Simulation summary

At the r²SCAN level, Co diffusion along the coincidence interface of Cu(111) with N-terminated wurtzite AlN(000-1) (matched at 13:9 surface cells, rotated by 13.9°, AlN strained by -2.2% and -2.2%) (remark: this method missed its lab check; an idealized interface; the cell's two interfaces act on each other across the thin layer) shows a migration barrier of the pair of substitutional Co and a vacancy on Cu sites (along [-101]) of 1.33 eV and a migration barrier of the pair of substitutional Co and a vacancy on Cu sites (along [1-21]) of 1.33 eV.

According to r²SCAN, cobalt diffusion in the Cu lattice (remark: this method missed its lab check) has a migration barrier of the pair of substitutional Co and a vacancy on Cu sites of 0.83 eV.